compound  symmetry  case  functional  remark  result
the gas-phase reaction ZnMe(NHMe) → ZnHMe + HN=CH2  -  -  r²SCAN-D4//PBE0-D3(BJ)  not checked against measurements  enthalpy of activation, ΔH‡, at T = 298 K for one step 160.8 kJ mol⁻¹
H2SO4-mediated In–P bond scission in the InP model cluster In(OH)2(H2O)-PH2 in water  -  microsolvated by 3 additional H2O, c(preassociated etchant) = 1 mol/L, entering ligand first adds to the metal center  LC-ωPBE-D3(BJ)/SMD//B3LYP-D4  this method missed its lab check; includes the metal's uptake of water; the metal may hold too few waters  reactant-complex free energy at 25 °C, referenced to the free reactants -79.8 kJ mol⁻¹; free energy of the In–O bond-forming transition state TS1 relative to the isolated reactants at 25 °C -66.9 kJ mol⁻¹; Gibbs free energy at 25 °C of intermediate Int1 (after the metal binds a new ligand other than water, before bond cleavage) referenced to the infinitely separated reactants -91.8 kJ mol⁻¹; Gibbs energy ΔG at 25 °C of transition state 2 (2 hydrogen transfers) referenced to infinitely separated reactants -22.4 kJ mol⁻¹; second-intermediate free energy referenced to the free reactants (bond not yet broken, entering group other than water bonded to the metal, 25 °C) -78.8 kJ mol⁻¹; Gibbs free energy change from the isolated reactants to transition state 3 (indium–phosphorus bond scission) at 25 °C -41.8 kJ mol⁻¹
loss of CO from TiCl4(CO) to give TiCl4 in the gas phase  -  -  B2GP-PLYP-D3(BJ)//ωB97X-D3(BJ)  not checked against measurements  dissociation energy at 0 K 0.02 eV
clean IrO2(110) slab  -  surface Ir atom (bonded to 6 O; 1.2 Å below the surface's top heavy atom; one of 6 alike)  r²SCAN on r²SCAN+rVV10 geometries  the thin slab distorts  atoms-in-molecules (AIM) charge on Ir in the ground state 1.81 e; Bader charge of Ir with the core hole (hole charge included) 1.58 e
one In atom on free-standing graphene with a single C vacancy whose 3 rim atoms are replaced by N  -  -  RPBE on r²SCAN+rVV10 geometries  the same calculation in r2SCAN+rVV10 missed its lab check  E_b at the lowest-energy site, relative to the free atom (positive = bound) 3.02 eV; energy of the transition state for crossing the sheet, with the free atom as zero 2.20 eV; energy relative to an adatom on the pristine sheet at its deepest site -2.66 eV; E_TS for penetration vs. adatom on the pristine sheet 2.56 eV
oxygen interstitial defect in a-In-Ga-O, In/Ga = 1/2  -  site relaxing to an O–O peroxide dimer in the 0 charge state, with neighbors Ga at 1.93 Å and In at 2.58 Å on one end, two In at 2.09 and 2.22 Å on the other  r2SCAN  a learned potential made the glass; not checked against measurements, and a related check on crystals missed; a single hole may be bound too weakly; one site in one model  (0/-) CTL below the CBM 0.63 eV; (-/2-) CTL below the CBM 1.10 eV; (0/-) CTL above the VBM 1.08 eV; (-/2-) CTL above the VBM 0.61 eV
Ir(111) surface reaction between an adsorbed hfac ligand and H2O2* that produces H(hfac)* and OOH*  -  Hhfac: hexafluoroacetylacetone (enol), hfac: hexafluoroacetylacetonate  harmonic transition-state theory on r²SCAN+rVV10//rev-vdW-DF2  the same calculation in rev-vdW-DF2 missed its lab check on barriers  common logarithm of the rate constant of the back reaction in s⁻¹ per site, at 300 °C and unit coverages 12.9
PtSbSe  P213  r2SCAN structure  PBEsol  -  average Fermi velocity 4.84 ×10⁵ m/s
InP  -  Ge_P, 1E20 defects/cc, defect charge -1, free-carrier scattering off  HSE06 (partly with r²SCAN force constants) + T-matrix and Boltzmann transport  the same calculation in r2SCAN missed its lab check on dopants that give free carriers  avg. phonon-defect scattering rate (ΔM only, f = 0.5 THz) 0.0061 ns⁻¹; avg. phonon-defect scattering rate (ΔM only, f = 1 THz) 0.13 ns⁻¹; avg. phonon-defect scattering rate (ΔM only, f = 1.5 THz) 1.3 ns⁻¹; avg. phonon-defect scattering rate (ΔM only, f = 2 THz) 5.6 ns⁻¹; avg. phonon-defect scattering rate (ΔM only, f = 3 THz) 2.5 ns⁻¹
O-site vacancy in 3:1 In:Ga amorphous oxide (cation atomic ratio)  -  sample size 28 (sites that can act as electron traps), Fermi level at E_C  r2SCAN  a learned potential made the glass; not checked against measurements  fraction of sites for which q = +2 is the stable charge state 100 %
In-Ga-Zn oxide (amorphous, 10:1:1 metal atomic ratio)  -  In atom (bonded to 5 O and 1 H; to 5 O without the defect; 2.12 Å from the defect) at interstitial H (charge -1; as H on metal; nearest metals In at 1.8 Å, In at 2.1 Å, In at 2.8 Å, In at 2.8 Å and In at 2.8 Å)  HSE06 on r²SCAN geometries  such values missed their lab check, which had only other elements; a learned potential made the glass; usually not the lowest form at this charge; the sign means little, as η is near 1  C_Q (e²qQ/h) of ¹¹⁵In -184 MHz
gas-phase dissociation SiEtF3 → SiEtF2 + F  -  -  PBE0-D3(BJ)//ωB97X-D3(BJ)  not checked against measurements  dissociation energy at 0 K 6.76 eV
Ge  -  Cu_Ge  r²SCAN with HSE06 band edges  a further charge may be stable; a charge may not be stable; this method missed its lab check  minimum stable charge state -3 e
gaseous WCl4(OH)  -  name: tetrachloro(hydroxo)tungsten  B2GP-PLYP-D3(BJ)//ωB97X-D3(BJ)  not checked against measurements  vertical IE 8.42 eV; IE_ad 8.16 eV; EA_vert 2.74 eV; EA_adiab 3.03 eV; anion VDE 3.30 eV
CuAl  C2/m, monoclinic  Cu–vacancy pair on the Al sublattice, β = 125°  RPBE  not checked against measurements; its lowest form is Cu vacancy plus 2 × Cu on Al's site  pair binding energy for Cu vacancy and 2 × Cu on Al's site (positive if bound) -0.10 eV
gas-phase reaction Mo(OMe)6 → Mo(OMe)5 + OMe  -  -  a collision-limit estimate on CCSD(T)//PBE0-D3(BJ)  not checked against measurements  upper bound on log10(k∞/s⁻¹) at 200 °C -5.4; upper bound on log10(k∞/s⁻¹) at 300 °C -1.0; upper bound on log10(k∞/s⁻¹) at 400 °C 2.1
In-Ga-Zn oxide (amorphous, 3:1:1 metal atomic ratio)  -  O atom (bonded to 3 In and 1 Zn at 1.97 to 2.51 Å), undefected host, quenched structure no. 1  HSE06 on r²SCAN geometries  such values missed their lab check; a learned potential made the glass; the sign means little, as η is near 1  C_Q(¹⁷O) 2.63 MHz
a-InGaZnO4  -  In atom (bonded to 5 O and 1 H; to 6 O without the defect; 2.32 Å from the defect) at an O vacancy holding two H (charge +2; as one H on metal and a hydroxyl; the missing O was bonded to 3 In and 1 Zn; nearest metals In at 1.8 Å, Zn at 2.0 Å, In at 2.4 Å, In at 2.6 Å and Ga at 3.5 Å)  r2SCAN  not checked against measurements; a learned potential made the glass; includes a lasting rearrangement of the glass; without the cell's charged background, about 0.2 eV higher per unit of positive charge; with the core hole its sign may differ  initial-state chemical shift of the In 1s binding energy from its mean in the defect-free film 0.34 eV; In 1s binding energy shift in the initial-state approximation, relative to the same atom without the defect 0.48 eV
MoSSe/WSe2 heterobilayer with AbA BaB stacking (MoSSe on top, Se-Mo-S from bottom to top)  -  bottom-up stacking notation, uppercase anions, strained into a commensurate 1×1 cell  rev-vdW-DF2 with spin-orbit coupling  not checked against measurements  valence band maximum at the K point with respect to the top-surface vacuum level -5.837 eV; layer-projected weight of the valence band maximum (VBM) on layer 1 from the bottom 98 %; layer-projected weight of the valence band maximum (VBM) on layer 2 from the bottom 2 %; CBM energy at 0.55 of the distance from Γ to K, referenced to the top-surface vacuum level -4.817 eV; fraction of the CBM probability density in layer 1 from the bottom 53 %; fraction of the CBM probability density in layer 2 from the bottom 47 %
bare Ru(0001) surface relative to amorphous SiO2 with 4.1 OH nm⁻²  -  initial uptake of bis(cyclopentadienyl)ruthenium after the inhibitor acetic acid (100 Pa; a full layer wherever it stays), precursor supplied at 10 Pa  transition-state theory on r²SCAN+rVV10 (no better than guessing on published processes)  this method missed its lab check on sticking probabilities; first steps on ideal surfaces, not a film's selectivity; one patch of a glass that a learned potential made; the slab has a lower form; this approach missed its lab check on selectivity; uptake on Ru(0001) may be too low; uptake on SiO2 may be too high  log10 of the uptake rate ratio of Ru(0001) to SiO2 at 150 °C -35.5; log10 of the uptake rate ratio of Ru(0001) to SiO2 at 250 °C -28.6
gaseous IrCl⁺  -  quartet, cation of: iridium monochloride  ωB97X-D3(BJ)  -  r(Ir-Cl) 2.123 Å
amorphous SiO2 with 4.1 OH per nm²  -  reaction Ru(chd)(CO)3 → Ru(chd)(CO)2* + CO (Ru(chd)(CO)3 = tricarbonyl(1,3-cyclohexadiene)ruthenium) at a full inhibitor layer of butylphosphonic acid (bound by BuPO3H2 + OH* → PC4H10O3* + H2O; 3.4 per nm²), 1.45 nm² cell  ωB97M-V//r²SCAN+rVV10  not checked against measurements; from a constrained structure, not a true saddle; one patch of a glass that a learned potential made; the slab has a lower form  apparent activation energy relative to the separated reactants 3.31 eV; barrier height measured from the adsorbed state 4.14 eV; transition-state energy difference between the inhibited and uninhibited surfaces (inhibited − uninhibited, each at its best site) 2.72 eV
Si-substituted InAs (F-43m, 3.7% Si occupancy on the As site, 6.6×10²⁰ cm⁻³)  -  periodically repeated neutral impurity, at the pure host's r2SCAN+rVV10 lattice constants, SOC not included  TASK on r²SCAN geometries  the same calculation in HSE06 missed its lab check  calculated shift in bandgap energy from the undoped to the doped crystal (host-like band edges) -0.015 eV
the gas-phase dissociative ionization e⁻ + SiF3(NH3) → SiF2(NH3) + F⁺ + 2 e⁻  -  -  B2GP-PLYP-D3(BJ)//ωB97X-D3(BJ)  not checked against measurements  thermodynamic threshold (T = 0 K) 21.65 eV